We ran DFT (r2SCAN) on Y6IrO12 in R-3 and found that its heat of formation is -3.3 eV atom⁻¹.
When AgIn7V7O28(ClO4) in P1 is calculated with r2SCANh, the heat of formation is -2.0 eV atom⁻¹.
We ran r2SCAN+rVV10 on CaMgAsI in P3m1, trigonal and found that its heat of formation is -1.3 eV atom⁻¹.
We ran LAK on Be₁₁Al₂Si₁₁P₂₄ in P1, triclinic and found that its heat of formation is -0.5 eV atom⁻¹.
When CsFe₄Al₇O₁₇ in P6₃/mmc, hexagonal is calculated with r2SCAN+U, the heat of formation is -2.7 eV atom⁻¹.
When In₈Ga₆AlMoF₃₂ in P1, triclinic is calculated with DFT (r2SCAN), the heat of formation is -2.6 eV atom⁻¹.
When K2Na12Li in P42/mnm is calculated with DFT (r2SCAN), the heat of formation is 0.0 eV atom⁻¹.
When Mg₃Ni₂Al in Fd-3m, cubic is calculated with DFT (r2SCAN), the heat of formation is -0.3 eV atom⁻¹.